First-principles data

According to r²SCAN, ordered As-for-Si substitution (1 per 16 Si sites) in Si (silicon) (space group Fd-3m) (F-43m Si15As simulation cell, zero net charge) (remark: good to about 1 Å³) has a misfit volume per As solute atom with respect to the pure host of 0.8 Å³.